- K2SnI4 (space group Cmmm): r2SCAN+rVV10 nearest neighbours (Sn–I) 3.20 Å, nearest neighbours (K–I) 3.45 Å
- CdPd$_{2}$F$_{6}$ (space group P$\bar{1}$): r²SCAN nearest neighbours (Pd–F) 1.95 Å, nearest neighbours (Cd–F) 2.18 Å